Q: What does PBEsol on rescaled r²SCAN geometries (VASP) give for C on Ga's site at the extrinsic stacking fault on (111) in GaAs [F-43m] (charge +1, relative to its site in the bulk on the polar fault's lower-energy side) (remark: not checked against measurements; uncertain by about 0.005 eV from the potential step across the fault)?
A: The E_site (cubic stacking, 1.2 Å from the fault midplane toward the anion face) is -0.016 eV, the E_seg (hexagonal stacking, 2.0 Å from the fault midplane toward the cation face) is 0.017 eV and the relative energy of the site with local cubic stacking 5.3 Å from the fault midplane on the cation-face side is -0.034 eV.

Task: estimate the PBEsol on rescaled r²SCAN geometries (VASP) result for gallium occupying the silicon site at a single Shockley fault with (3,1) stacking on the (0001) plane of C1 Si1 [P6₃mc, #186] (4H structure, stacking in Zhdanov notation toward the Si-polar face, net charge -1, ΔE = E(site) − E(bulk h site on the polar fault's lower-energy side)) (remark: not checked against measurements; uncertain by about 0.005 eV from the potential step across the fault).
Answer: E_site (cubic stacking, 0.9 Å from the fault midplane toward the anion face) 0.018 eV and E_seg (hexagonal stacking, 1.6 Å from the fault midplane toward the cation face) -0.060 eV

Q: What does PBEsol on rescaled r²SCAN geometries (VASP) give for B interstitial at the (111) intrinsic stacking fault in Al [Fm3̄m, #225] (ΔE = E(site) − E(most stable bulk site)) (remark: not checked against measurements)?
A: The site energy at 0.0 Å from the fault center with 6 Al neighbors is -0.436 eV.

Q: What does r²SCAN (VASP) give for interstitial Au at the extrinsic stacking fault on (111) in Ge [Fd-3m] (charge +1, relative to its lowest site in the bulk) (remark: not checked against measurements; the reference site may not be converged)?
A: The site energy at 10.2 Å from the fault center with 4 Ge neighbors is 0.255 eV and the site energy at 11.5 Å from the fault center with 6 Ge neighbors is 0.021 eV.